Calculated properties

- SrCuIn2 (Cmcm): r2SCAN interband ε2 (3 eV) 14, interband ε2 (5 eV) 4.3
- Ni(VO)2(PO4)2 (P21/c): r2SCAN+U electron mass (along c) 2.1 m_e, electron mass (along b) 42 m_e
- C14H6Br2S4 (P21/c): r2SCAN+rVV10 volume 13 Å³/atom
- La2Rh4Sn3As (P-4m2): r2SCAN mean interband ε2 from 800 to 2500 nm 36
- KHg2O2I (P6222): r2SCAN+rVV10 mean electron effective mass 0.54 m_e
- Y2Pd6As3 (P-62m): r2SCAN interband ε2 (0.5 eV) 70, interband ε2 (0.75 eV) 40, interband ε2 (1 eV) 31, interband ε2 (1.25 eV) 34, interband ε2 (1.5 eV) 26, interband ε2 (2 eV) 19
- Sr3PtAu (P21/c): r2SCAN nearest neighbours (Pt–Pt) 2.82 Å, nearest neighbours (Au–Au) 3.04 Å, nearest neighbours (Sr–Pt) 3.04 Å
- Ti3NiZn2 (P4/mmm): r2SCAN resistivity times mean free path along worst axis 66.4 ×10⁻¹⁶ Ω m², spin polarisation of current -52 %